GeGa2Te4 in R-3m
functional: PET-MAD-S 1.6 (machine-learned potential)
energy of formation: 0.0 eV per atom